compound; space group; case; theory; result
Zn2HgSi8P2; No. 164; -; r²SCAN+rVV10; "average surface energy γ_avg of the Wulff particle 0.60 J m-2; surface area fraction of the dominant form on the equilibrium crystal shape 68 %; degree of flatness of the equilibrium particle shape 3.85; crystal elongation from the Wulff construction 1; sphericity of the Wulff shape 0.68; E_form (5 nm NP) 0.076 eV/atom"
Pb3Mg3Lu2; No. 193; -; DFT (r2SCAN); "density ρ 8.13 g/cm^3; formation energy ΔEcp relative to the most competing phases 46 meV/atom; cohesive energy Ec 3.10 eV/atom; N(EF) 0.15 per eV per atom"
Zr15GeO32; No. 121; -; DFT (r2SCAN); calculated energy gap 4.60 eV
CaBa3O4; No. 38; -; G0W0@r²SCAN; calculated Eg (G0W0) 4.37 eV
AuRh2La2; No. 65; -; DFT (r2SCAN); magnetic moment per atom 0.00 μB per atom
MnBaP2O7; No. 2; -; r²SCAN+U; "highest magnetic moment on any atom 4.19 μB; saturation magnetic polarisation Js 0.00 T; min(E_non-FM) − EFM -3 meV per magnetic atom"
LiNa2Sb; No. 194; interstitial H atom (H_i); the study of a defect (r²SCAN+rVV10, against HSE06's band edges); formation energy of the defect with the Fermi level at mid-gap, under growth conditions that favour it 1.06 eV
VNi12CuZn2; I4/mmm; (111) surface; RPBE; ΔE_ads of undissociated N2 at the RPBE level -0.23 eV
V2PaSi2C(114) slab; No. 139; -; DFT (r2SCAN); work function φ 3.24 eV
Sn4CuNi2CoLi4; No. 11; -; DFT (r2SCAN); average volume per atom 15.7 Å3/atom
Ti2Zr2N3; No. 12; -; DFT (r2SCAN); magnetic moment per atom 0.00 μB per atom
Zr7Hf6AsN12; No. 187; -; r²SCAN, for its lowest face; "specific surface energy 1.29 J m-2; Φ 5.29 eV"
TcAgSr2O6; No. 14; -; DFT (r2SCAN); average volume per atom 13.8 Å3/atom
Ga2HfS4; P3m1; -; r²SCAN+rVV10; "G 22 GPa; Young modulus 55 GPa"
Ir8Ta2Si; No. 123; -; DFT (r2SCAN); E_form -0.68 eV/atom
Pt4Si7; No. 62; -; DFT (r2SCAN); E_form -0.44 eV/atom